Formula, Space group, Method, Result
Li2PdO2, Immm, r²SCAN, ΔE_f -1.5 eV atom⁻¹
Ca3Co4Ge4, I-43m, r²SCAN, ΔE_f -0.4 eV atom⁻¹
YCu9Sn2, P4/mbm, r²SCAN, ΔE_f -0.2 eV atom⁻¹
Ni4Ru3, I4/mmm, r²SCAN, mass density 10.72 g/cc; energy relative to the most stable decomposition products 144 meV atom⁻¹; cohesive energy 5.21 eV atom⁻¹; density of states at the Fermi level 1.15 per eV per atom
ZnNiSi2O6 (110), C2/c, r²SCAN+U, surface energy γ 1.1 J/m^2
RuIr3O8 (211), Immm, r²SCAN, surface energy γ 1.9 J/m^2
ZrNiZn5, P4/mmm, r²SCAN, ΔE_f -0.2 eV atom⁻¹
rock-salt MnN, Fm-3m, r²SCAN, modulus of elasticity in shear 131 GPa; Young's modulus (Y) 323 GPa